Calculated properties

(111) surface of iridium with 25% of its fcc hollows occupied by oxygen in a 2×2 superstructure, surface Ir atom (bonded to 9 Ir, and to Si of the adsorbate; 1.2 Å below the adsorbate-free surface's top heavy atom) beside reacted SiH3(NEt2) (split into C4H11NSi (on Ir and O), OH (with O from the slab, with no bond to the surface) and H (on Ir)), adsorbed at an areal density of 0.98/nm² by PBEsol ΔSCF on r2SCAN+rVV10 geometries (remark: its lab check passed, but had no case like this; other products may be lower) => core-level Ir 4f7/2 binding energy (from the Fermi level, calibrated to one measured line) 60.56 eV, core-level Ir 4f7/2 binding-energy shift (relative to the substrate's own line) -0.25 eV